{"formula": "Mo2W2ZrHf", "sg": "Imm2", "case": "+0.75% biaxial strain in the (001) plane", "xc": "SCAN", "calculated bandgap energy [eV]": 0.0}
{"formula": "Al2NiCo", "sg": "Cmcm", "case": "+2% biaxial strain in the (001) plane, other dimensions held", "xc": "PBE", "calculated bandgap energy [eV]": 0.0}